carbon-depositing step CC(O)O* → CO$_{2}$* + C* on the (0001) face of ruthenium by rev-vdW-DF2 (remark: this method missed its lab check) → barrier height from the adsorbed reactant to the transition state 0.46 eV
dissociation of adsorbed BH$_{2}$F into adsorbed BH$_{2}$ and F on Mo(110) by rev-vdW-DF2 (remark: this method missed its lab check) → barrier height from the adsorbed reactant to the transition state 0.60 eV, transition-state energy referenced to the vapour-phase reactant -1.45 eV